DFT results

[r2SCAN+rVV10] perovskite modification of SrTiO3, (111) film at +0.5% biaxial strain, space group Cc (remark: not checked against measurements; its symmetry isn't settled): effective coordination number (ECoN) of Ti = 5.9, Δr_max(Ti) from the ideal site = 0.08 Å, Δr_max(O) from the ideal site = 0.13 Å
[ωB97M-V//ωB97X-D3(BJ)] Br⁻ + ZnBr dissociation channel of isolated ZnBr2⁻ (remark: not checked against measurements): 0 K dissociation energy = 1.75 eV
[HISS] monoclinic HfO2, Re-for-Hf substitution, net spin 0 μB at charge +3 and 1 μB at charge +2 (remark: the host also self-traps holes; such barriers missed their lab check, and real ones can be far lower): classical barrier to hole trapping by the defect in charge state +2, from configuration-coordinate curves = 0.07 eV, ΔE_b for h⁺ capture (Marcus), initial charge state +2 = 0.05 eV
[r2SCAN-D4/SMD//B3LYP-D4] formation of HCl and SiF(OSiH3)3 from HF and SiCl(OSiH3)3 in aqueous solution, undissociated molecules at 1 mol/L in pure water, no explicit solvent (remark: checked against only a few measurements; the continuum hydrates HF too weakly): ΔG of reaction (25 °C) = -44.4 kJ/mol